Calculated properties

PtCoSi2 in #31 by DFT (PBEsol) → ρ 9.718 g/cm^3, avg. NN distance r_NN 2.324 Å, a 3.425 Å, unit-cell edge length b 5.256 Å, c-axis length 5.888 Å, average Co-site bond length (10 nearest neighbors) 2.559 Å
FeTaSe4 in #187 by rev-vdW-DF2 → ρ 7.493 g/cm^3, avg. NN distance r_NN 2.510 Å, a 3.391 Å, c-axis length 12.30 Å, average Se-site bond length (3 nearest neighbors) 2.510 Å
MoReTe4 in #187 by rVV10 → ρ 8.117 g/cm^3, avg. NN distance r_NN 2.758 Å, a 3.672 Å, c-axis length 13.88 Å, average Te-site bond length (3 nearest neighbors) 2.758 Å
Zr2WC3 in #139 by DFT (PBE) → ρ 9.290 g/cm^3, avg. NN distance r_NN 2.225 Å, a 3.243 Å, c-axis length 13.68 Å, average Zr-site bond length (6 nearest neighbors) 2.303 Å
rutile SnO2 by DFT (PBEsol) (remark: doubtful) → ρ 6.884 g/cm^3, average Sn-site bond length (6 nearest neighbors) 2.065 Å; vs experiment: density = 6950 kg/m³ (tetragonal, 293 K)
ordered Mg0.25Hg0.25Zn0.5 in #225 by DFT (PBEsol) → ρ 8.416 g/cm^3, avg. NN distance r_NN 2.835 Å, a 6.547 Å, average Hg-site bond length (8 nearest neighbors) 2.835 Å
Ge2Au2Te5 in #164, P-3m1 order with 0% unlike pairs by rVV10 → ρ 7.934 g/cm^3, avg. NN distance r_NN 2.919 Å, a 4.231 Å, c-axis length 31.79 Å
Ca3MnO4 in #221 by DFT (PBEsol) → ρ 3.876 g/cm^3, avg. NN distance r_NN 2.340 Å, a 4.680 Å, average Ca-site bond length (6 nearest neighbors) 2.340 Å
Al3B3N4As2 in Cm by DFT-LDA → ρ 3.244 g/cm^3, avg. NN distance r_NN 1.658 Å, a 15.15 Å, unit-cell edge length b 2.875 Å, c-axis length 8.829 Å, β (conventional cell) 121.8 °
A15 Mo3Ga in #223, -2% biaxial strain in the (001) plane by DFT (PBE) → ρ 9.965 g/cm^3, avg. NN distance r_NN 2.522 Å, minimum first-shell distance around Ga 2.723 Å, distance from Ga to its farthest first-shell neighbor 2.792 Å, (001) out-of-plane strain 1.250 %
ordered Mg0.25Cd0.75S0.5Se0.5 in #156 by DFT (PBE) → ρ 4.445 g/cm^3, avg. NN distance r_NN 2.583 Å, a 4.257 Å, c-axis length 13.89 Å, average Cd-site bond length (4 nearest neighbors) 2.611 Å
PbSiC2 in #156, P3m1 order with 38% unlike pairs by DFT (PBE) → ρ 7.484 g/cm^3, avg. NN distance r_NN 1.998 Å, a 3.417 Å, c-axis length 22.77 Å
Li2CaTa2O7 in #139 by DFT (PBEsol) → ρ 6.266 g/cm^3, avg. NN distance r_NN 2.025 Å, a 3.923 Å, c-axis length 18.18 Å, average Ca-site bond length (12 nearest neighbors) 2.710 Å
L12 MnPt3 in Pm-3m by DFT (PBE) → ρ 17.55 g/cm^3, avg. NN distance r_NN 2.777 Å, a 3.927 Å, average Pt-site bond length (12 nearest neighbors) 2.777 Å; vs experiment: a = 3.89 Å (Cu3Au type, X-ray diffraction)
TiO2 in P3121 by DFT (PBEsol) → ρ 2.250 g/cm^3, avg. NN distance r_NN 1.807 Å, a 5.707 Å, c-axis length 6.268 Å, average Ti-site bond length (4 nearest neighbors) 1.807 Å; vs experiment: TiO2 (rutile, P42/mnm): density = 4.25 g/cm³
HfZrCrN3 in #156 by DFT (PBEsol) (remark: not the ground state) → ρ 9.615 g/cm^3, avg. NN distance r_NN 2.156 Å, a 3.147 Å, c-axis length 7.325 Å, average Cr-site bond length (6 nearest neighbors) 2.102 Å